* MgCu<sub>2</sub>SiS<sub>3</sub>Se in No. 8: r2SCAN meta-GGA hole effective mass (harmonic mean over directions) 0.674 mₑ
* Ga<sub>2</sub>AlP<sub>2</sub>As in No. 44: LMBJ hole effective mass (harmonic mean over directions) 0.339 mₑ
* LaYSe<sub>4</sub> in No. 12: MS1 (remark: doubtful) hole effective mass (harmonic mean over directions) 0.983 mₑ
* Sr2Ge4Te5S in C2/m: r2SCAN+rVV10 hole effective mass (harmonic mean over directions) 0.147 mₑ
* Rb<sub>2</sub>SeCl<sub>4</sub>I<sub>2</sub> in No. 87: r2SCAN meta-GGA (remark: doubtful) hole effective mass (harmonic mean over directions) 1.781 mₑ
* Cd<sub>4</sub>S<sub>2</sub>SeTe in No. 82: r2SCAN meta-GGA hole effective mass (harmonic mean over directions) 0.301 mₑ
* MgZnRb<sub>2</sub>F<sub>6</sub> in No. 225: r2SCAN meta-GGA (remark: doubtful) hole effective mass (harmonic mean over directions) 5.021 mₑ
* Ba<sub>2</sub>SrTl<sub>3</sub>S<sub>3</sub>Cl<sub>3</sub> in No. 8: DFT-LDA hole effective mass (harmonic mean over directions) 0.752 mₑ, mixing energy relative to SrTlSCl and BaTlSCl in the R3m structure -1.182 meV/atom
* CsRb<sub>2</sub>P in No. 225: PBEsol+D3(BJ) hole effective mass (harmonic mean over directions) 0.755 mₑ, polycrystalline shear modulus in the Voigt-Reuss-Hill approximation 9.84 GPa, Hill Young's modulus E<sub>H</sub> 25.26 GPa, C<sub>11</sub> 25.66 GPa, C<sub>12</sub> 16.44 GPa
* Y4N2Br3Cl3 in Cm: DFT (PBEsol) hole effective mass (harmonic mean over directions) 2.597 mₑ, polycrystalline shear modulus in the Voigt-Reuss-Hill approximation 14.55 GPa, Hill Young's modulus E<sub>H</sub> 35.42 GPa, highest Γ-point phonon frequency of the simulation cell 596.3 cm-1, mixing energy relative to Y<sub>2</sub>NCl<sub>3</sub> and Y<sub>2</sub>NBr<sub>3</sub> in the C2/m structure 0.410 meV/atom, Poisson's ratio ν<sub>H</sub> in the Hill approximation 0.217
* Ba<sub>3</sub>SrGe<sub>2</sub>Se<sub>8</sub> in No. 6: DFT (PBEsol) hole effective mass (harmonic mean over directions) 0.370 mₑ, highest Γ-point phonon frequency of the simulation cell 289.0 cm-1
* LiTlRuH<sub>6</sub> in No. 149: WC hole effective mass (harmonic mean over directions) 0.459 mₑ
* Cd<sub>3</sub>BeS<sub>2</sub>Te<sub>2</sub> in No. 160: r2SCAN meta-GGA hole effective mass (harmonic mean over directions) 0.298 mₑ
* Al<sub>3</sub>As<sub>2</sub>P in No. 156: DFT (PBEsol) hole effective mass (harmonic mean over directions) 0.275 mₑ, polycrystalline shear modulus in the Voigt-Reuss-Hill approximation 41.82 GPa, Hill Young's modulus E<sub>H</sub> 106.1 GPa, C<sub>11</sub> 140.6 GPa, C<sub>12</sub> 48.99 GPa
* Ag2CdSiS2Se2 in Fmm2: TASK hole effective mass (harmonic mean over directions) 0.788 mₑ
* Na<sub>2</sub>AlGaSe<sub>4</sub> in No. 82: r2SCAN meta-GGA hole effective mass (harmonic mean over directions) 0.595 mₑ, highest Γ-point phonon frequency of the simulation cell 368.3 cm-1, mixing energy relative to NaAlSe<sub>2</sub> and NaGaSe<sub>2</sub> in the I-42d structure 0.629 meV/atom
* PbMg3Se2Te2 in Amm2: DFT-LDA hole effective mass (harmonic mean over directions) 0.639 mₑ
* BePb<sub>3</sub>S<sub>2</sub>Te<sub>2</sub> in No. 160: optB86b-vdW hole effective mass (harmonic mean over directions) 0.652 mₑ
* RbPtO<sub>6</sub>Br in No. 149: r2SCAN+D3(BJ)-ATM (remark: doubtful) hole effective mass (harmonic mean over directions) 4.851 mₑ
* Sr<sub>3</sub>TaN<sub>3</sub> in No. 63: DFT (PBEsol) (remark: doubtful) hole effective mass (harmonic mean over directions) 1.204 mₑ
* LiSi<sub>2</sub>P<sub>3</sub> in No. 44: rev-vdW-DF2 hole effective mass (harmonic mean over directions) 0.618 mₑ, polycrystalline shear modulus in the Voigt-Reuss-Hill approximation 37.04 GPa, Hill Young's modulus E<sub>H</sub> 93.57 GPa, Poisson's ratio ν<sub>H</sub> in the Hill approximation 0.263, longitudinal wave speed c<sub>L</sub> in a polycrystal 7.153 km s⁻¹
* CdPb<sub>3</sub>S<sub>2</sub>Se<sub>2</sub> in No. 25: HISS (remark: doubtful) hole effective mass (harmonic mean over directions) 0.126 mₑ
* Rb<sub>3</sub>Ag<sub>3</sub>Sb<sub>2</sub> in No. 166: r2SCAN+SOC hole effective mass (harmonic mean over directions) 0.764 mₑ
* MgAl<sub>2</sub>Se<sub>4</sub> in No. 121: DFT (PBEsol) (remark: doubtful) hole effective mass (harmonic mean over directions) 0.875 mₑ